DFT results

We ran r²SCAN-D4//ωB97X-D3(BJ) on the gas-phase dissociative electron attachment e⁻ + PH(NEtMe)2 → P(NEtMe)2⁻ + H (remark: not checked against measurements) and found that its 0 K thermochemical threshold energy is 2.58 eV. When a Ga atom (with a share of the trapped electrons; neighbours O at 1.87, 1.91 and 1.93 Å; nearest metal Zn at 2.51 Å; 1.66 Å from the defect) at an O vacancy (charge 0; the missing O was bonded to 1 Ga and 3 Zn; nearest metals Zn at 1.4 Å, Ga at 1.7 Å, Zn at 1.9 Å, Zn at 2.4 Å and Zn at 3.4 Å) in amorphous ternary oxide containing gallium and zinc in a mole ratio of 1 to 2 is calculated with r²SCAN (remark: a learned potential made the glass), the increase in s-electron count within the atomic sphere relative to the same atom without the defect is 0.09. When a C atom (bonded to 3 H and C; one of 4 alike) of intact adsorbed Zr(NEtMe)4 on clean β-Si₃N₄(0001) surface (at a coverage of 0.67/nm²) is calculated with PBEsol ΔSCF on r²SCAN+rVV10 geometries (remark: its lab check passed, but had no case like this; the surface is metastable, as it has a lower form; partly dissociated, with a bond stretched by over 18%), the E_B(C 1s) (adsorbate-free surface E_vac = 0, calibrated to one experimental line) is 290.45 eV. We ran r²SCAN ΔSCF on r²SCAN+rVV10 geometries on a Bi atom (in C6H18BiClSbSi2; bonded to Cl and Sb, and to O of the surface) of the adsorbed product of the step O-BiCl2* + Sb(SiMe3)3 → O-BiCl(Sb(SiMe3)2)* + SiMe3Cl (earlier: BiCl3 binds at O-H and loses Cl as HCl) on α-cristobalite SiO₂(101) surface with 4.9 single silanol groups per nm² (at a coverage of 0.61/nm²) (remark: its lab check passed, but had no case like this; its calibration, in a metal, may not carry over; the product may have lower forms; less sure, as electrons probably drifted into a level that the hole pulls down) and found that its E_B(Bi 4f7/2) (adsorbate-free surface E_vac = 0, calibrated to one experimental line) is 164.51 eV. When C incorporated on the O sublattice next to Ti incorporated on the Hf sublattice (C_O–Ti_Hf) in m-hafnium oxide (charge +1, spin 1/2, on the O site with 3 Hf at a mean 2.08 Å, about C1 symmetry, nucleus: Hf with 6 O at 2.03 to 2.24 Å and 1 C at 2.68 Å, 2.68 Å from the atom with the most spin) is calculated with PBEsol on HSE06 geometries (remark: this charge is never the stable one), the integrated spin magnetization in the atom's Voronoi volume is 0.016 electrons. When Ta incorporated on the Zr sublattice next to a vacant O site (Ta_Zr–Va_O) in m-zirconia (charge 0, spin 1/2, on the O site with 4 Zr at a mean 2.21 Å, about C1 symmetry, nucleus: Zr with 7 O at 2.04 to 2.27 Å, 3.58 Å from the atom with the most spin) is calculated with PBEsol on HSE06 geometries, the integrated spin magnetization in the atom's Voronoi volume is 0.008 electrons. We ran DD-PBE0 on HSE06 geometries on Ga incorporated on the Hf sublattice next to W incorporated on the Hf sublattice (Ga_Hf–W_Hf) in HfZrO₄ (HZO) (space group Pc) (polar orthorhombic phase, Hf and Zr in alternate (001) planes, charge -2, spin 3/2, about C1 symmetry, nucleus: O with 2 Zr at 2.11 to 2.23 Å, 1 W at 2.19 Å and 1 Hf at 2.26 Å, 2.19 Å from the atom with the most spin) and found that its ¹⁷O A_iso is -3.65 MHz, its A_dip(¹⁷O) (A∥ = A_iso + 2A_dip) is 1.60 MHz, its ¹⁷O C_Q is -1.86 MHz and its integrated spin magnetization in the atom's Voronoi volume is 0.081 electrons. When an O atom (bonded to 3 In; 2.92 Å from the defect) at an O vacancy holding one H (charge +1; as H on metal; the missing O was bonded to 2 In and 1 Ga; nearest metals Ga at 2.0 Å, In at 2.1 Å, In at 2.2 Å, In at 3.4 Å and In at 3.6 Å) in amorphous ternary oxide containing indium and gallium in a mole ratio of 2 to 1 is calculated with LAK on r²SCAN geometries (remark: such values missed their lab check; a learned potential made the glass; includes a lasting rearrangement of the glass), the ¹⁷O quadrupolar coupling constant C_Q is 5.23 MHz.